DFT results

formula  space group  case  theory  remark  ΔEf [eV per atom]  observed
trigonal ordered SnS1.25Se0.75  P3m1, trigonal  -  r²SCAN+D3(BJ)  -  -0.52  -
monoclinic ordered ZnS0.6Se0.4  Cm, monoclinic  -  MACE-MPA-0 (machine-learned potential)  -  -0.77  -
tetragonal Ag1 Ga1 Hg2 O4  I-42m, tetragonal  -  SevenNet-0 (machine-learned potential)  -  -0.71  -
tetragonal Au2 Cu2 La1  I4/mmm, tetragonal  -  SOGGA  -  -0.31  -
tetragonal In1 Tl2  I4/mmm, tetragonal  -  vdW-DF-cx  -  0.01  -
monoclinic Ga2 Se3  C2/m, monoclinic  -  r2SCAN  doubtful: it includes the strain energy of another functional's geometry  -0.62  Ga2 Se3 (cubic, F-43m): formation enthalpy = -408.8 kJ/mol (298 K)
tetragonal Fe2 Ni1 Pt5  I4/mmm, tetragonal  -  PET-OMat-S (machine-learned potential)  -  -0.21  -
cubic Ge1 Mo7  Pm-3, cubic  -  OFR2  -  0.02  -
monoclinic Ge1 Hf1 O8 Ti2  P2/m, monoclinic  -  WC  doubtful: it includes the strain energy of another functional's geometry  -2.92  -
Ti2GeC MAX phase  P6_3/mmc, hexagonal  -  PBEsol  -  -0.91  -
rhombohedral Al1 In6 P6 Sb1  R3m, rhombohedral  -  HSE06  -  -0.32  -
WSe2  P63mc  -  LDA  -  -0.59  WSe2 (P63/mmc): formation enthalpy = -185.5 kJ/mol (powder, 298.15 K, fluorine combustion calorimetry)
tetragonal Al3 Nb1 Rh2  P4/mmm, tetragonal  -  LDA  doubtful: it includes the strain energy of another functional's geometry  -0.81  -
cubic Al3 Pt1  Pm-3m, cubic  -  HSE06  -  -0.53  -
hexagonal In1 Mg5  P-62m, hexagonal  -  optB86b-vdW  -  -0.04  -
tetragonal Al6 Hf1 V1  P4/mmm, tetragonal  -  r²SCAN-L  -  -0.35  -
ScAuTe2  R-3m  -  PBEsol  -  -0.62  -
ZrNb2N3  P-6m2  -  GAM  -  -0.65  -
orthorhombic ordered Ba0.5Sr0.5O2  Pmmn, orthorhombic  2/2 superlattice  r²SCAN+D3(BJ)-ATM  -  -2.07  -
monoclinic Cs1 H1 Se1  Pm, monoclinic  -  HSE06  doubtful: it includes the strain energy of another functional's geometry  -0.77  Cs1 H1 Se1 (Pm-3m): formation enthalpy = -36.7 kcal/mol (298 K)
NaNbOCl4  C2  -  BEEF-vdW  -  -1.84  -
tetragonal Au1 K5 O2 Te1  P4/mmm, tetragonal  -  r²SCAN+D3(BJ)  doubtful: it includes the strain energy of another functional's geometry  -1.25  -
monoclinic Hg1 Pb5 Se6  C2/m, monoclinic  -  r2SCAN  -  -0.57  -
CsRbSe  F-43m  -  SevenNet-0 (machine-learned potential)  -  -1.07  -
Tl2LiIrCl6  I4/m  -  PBEsol  -  -0.99  -
cubic Al2 Ru1 Ti1  F-43m, cubic  -  RPA@r²SCAN  -  -0.56  -
orthorhombic C3 Ti2 W2  Imm2, orthorhombic  -  PET-OMat-S (machine-learned potential)  -  -0.48  -
NaLa2RuO6  C2/m  -  LDA  not the ground state; doubtful: it includes the strain energy of another functional's geometry  -2.70  -
tetragonal Ba1 N2 Ti1  P4/nmm, tetragonal  -  PBEsol  -  -1.42  -
monoclinic Cd1 Cu2 S1 Se1 Sn1 Te2  Cm, monoclinic  -  PBEsol+D3(BJ)  -  -0.21  -
orthorhombic Au1 Bi3 Ca6 Cu2  Immm, orthorhombic  -  r2SCAN  -  -0.65  -
monoclinic La4 N2 S3  C2/c, monoclinic  -  PET-OMAD-S (machine-learned potential)  -  -1.78  -